Calculated properties

La3Ca3AsP2S3 (Cm)
functional: r2SCAN
E_form: -2.08 eV atom⁻¹

Cu2Ni6C (Fm-3m)
functional: MS-PBEl
E_form: 0.09 eV atom⁻¹

CrTa5 (P4/mmm)
functional: MACE-MPA-0 (machine-learned potential)
E_form: 0.02 eV atom⁻¹

In2PBi (I-42d)
functional: rev-vdW-DF2
remark: doubtful: it includes the strain energy of another functional's geometry
E_form: -0.04 eV atom⁻¹

InSc2F7 (Cmmm)
functional: r2SCAN+SOC
E_form: -3.77 eV atom⁻¹

AlGaIn5AsSb6 (Cm)
functional: r2SCAN
E_form: -0.25 eV atom⁻¹

InSrB2O6 (R-3)
functional: LDA
E_form: -2.54 eV atom⁻¹

Sn2Cu2Ni (P-6m2)
functional: SOGGA
E_form: -0.18 eV atom⁻¹